Task: estimate the B3LYP-D4/C-PCM result for the second intermediate in the aqueous cleavage of the Si-Si bond of Si(OH)-Si at a corner of a ten-atom cage cut from silicon and capped with H, as on a (111) face (a cluster model of silicon) by F⁻ with NH4⁺ (3 further explicit waters, etchant at 1 mol/L, its parts already together, associative path; at this point: with the bond broken and a new group on the center).
Answer: distance between the central Si and the leaving Si 2.945 Å, internuclear separation R(Si–F) of the new bond 1.705 Å and angle between the newly bound group and the leaving group at the reaction center 177 deg